Simulation summary

compound  space group  case  theory  average outward breathing displacement of the defect's nearest neighbours [angstrom]  greatest distance moved by any host atom [angstrom]
HfZr5N6  C2/m  neutral V_Zr (site 2 of 3), supercell of 24 atoms  GGA-PBEsol  0.087  0.090
Cu2Sb-type MnAlGe  P4/nmm  neutral V_Ge, supercell of 24 atoms  GGA-PBEsol  -0.087  0.221